DFT results

Ni₆SnSb (Pmmn, no. 59) by r²SCAN → rigidity modulus 72 GPa, tensile modulus 190 GPa
Y₃NiSb₃ (P4/nmm, no. 129) by PBEsol → rigidity modulus 38 GPa, tensile modulus 97 GPa
Zr₃B₂CS₂ (P3m1, no. 156) by r²SCAN → rigidity modulus 34 GPa, tensile modulus 86 GPa
Sc₆WO₁₂ (R3̄, no. 148) by r²SCAN → rigidity modulus 83 GPa, tensile modulus 217 GPa
PdIn₂ (Fm3̄m, no. 225) by r²SCAN → rigidity modulus 28 GPa, tensile modulus 75 GPa
half-Heusler HfCoAs by r²SCAN → rigidity modulus 93 GPa, tensile modulus 236 GPa
rock-salt SrO (Fm-3m) by r2SCAN+rVV10 → rigidity modulus 61 GPa, tensile modulus 152 GPa; vs measured: shear modulus 59 GPa (cubic, 293 K, polycrystal average from single-crystal data), Young's modulus 143 GPa (cubic, polycrystal, 293 K)
Cs₂Rb₂BaSrTh₂O₈ (Pma2, no. 28) by r²SCAN → rigidity modulus 29 GPa, tensile modulus 74 GPa
NiIr₃Si₄ (P2₁/m, no. 11) by r²SCAN → rigidity modulus 99 GPa, tensile modulus 258 GPa
Mo₂NiRu (I4/mmm, no. 139) by r²SCAN → rigidity modulus 127 GPa, tensile modulus 332 GPa
ThSiO (Cmcm, no. 63) by r²SCAN → rigidity modulus 76 GPa, tensile modulus 191 GPa
LaY₂Ni₂CuSi₅S (Pmmn, no. 59) by r²SCAN → rigidity modulus 65 GPa, tensile modulus 163 GPa
Zr₂Ta₃C₃N (P3m1, no. 156) by r²SCAN → rigidity modulus 175 GPa, tensile modulus 432 GPa
HfZrAg₂ (P4mm, no. 99) by r²SCAN → rigidity modulus 53 GPa, tensile modulus 138 GPa
ZnBe2O3 (Cmc21) by r²SCAN → rigidity modulus 110 GPa, tensile modulus 279 GPa
Mg₅O₄F₂ (P3̄m1, no. 164) by r²SCAN → rigidity modulus 60 GPa, tensile modulus 143 GPa